1. amorphous InGaZnO4, In atom (bonded to 5 O; 2.06 Å from the defect) at an O vacancy (charge +2; the missing O was bonded to 1 In, 1 Ga and 1 Zn; nearest metals In at 2.1 Å, Ga at 2.3 Å, Zn at 2.4 Å, In at 3.0 Å and In at 3.4 Å): DFT-r2SCAN (remark: not checked against measurements; a learned potential made the glass; without the cell's charged background, about 0.2 eV higher per unit of positive charge; with the core hole its sign may differ) initial-state In 1s core-level binding energy shift relative to the In average in the defect-free film 0.56 eV, initial-state In 1s core-level binding energy shift relative to the same atom in the defect-free structure 0.09 eV